Calculated properties

When the (11-20) surface of Cd2Hg3S2Te3 in R3m (8.8 Å thick layer) is calculated with r2SCAN, the valence band maximum below the vacuum level is 5.46 eV.
We ran N12 on the (010) surface of Tl2Cu2HfS4 in C2/m (3.7 Å thick layer) and found that its valence band maximum below the vacuum level is 5.02 eV.